At the transition-state theory on rev-vdW-DF2//r2SCAN+rVV10 level, the reaction O-H* + HfCl4 → O-HfCl3* + HCl at a full inhibitor layer of dichlorodimethylsilane (bound by SiMe2Cl2 + H* → SiC2H6Cl* + HCl; 2.8 per nm²) on amorphous SiO₂ with 4.1 OH/nm² (cell footprint 1.45 nm², gas pressure set to 10 Pa) (remark: not checked against measurements; one patch of a glass that a learned potential made; the slab has a lower form; with estimated vibrations) shows a log10 of the net rate per site in s⁻¹ at 150 °C, for this reaction in the absence of competing ones of -4.5, a log10 of the net rate per site in s⁻¹ at 250 °C, for this reaction in the absence of competing ones of -3.8 and a log10 of the net rate per site in s⁻¹ at 350 °C, for this reaction in the absence of competing ones of -3.3.

According to transition-state theory on optB88-vdW//r2SCAN+rVV10, the reaction BuCHCH2 → C6H11* + H* (by C-H scission, on the surface's metal atoms; BuCHCH2 = 1-hexene) on TiN(100) (clean surface) (cell footprint 1.16 nm², gas pressure set to 10 Pa) (remark: r2SCAN+rVV10 missed its lab check on sticking probabilities; assumes that the H is carried off; crowded by its periodic images) has a log10 of the net rate per site in s⁻¹ at 150 °C, for this reaction in the absence of competing ones of -5.2, a log10 of the net rate per site in s⁻¹ at 250 °C, for this reaction in the absence of competing ones of -4.4, a log10 of the net rate per site in s⁻¹ at 350 °C, for this reaction in the absence of competing ones of -3.8 and a log10 of the net rate per site in s⁻¹ at 450 °C, for this reaction in the absence of competing ones of -3.3.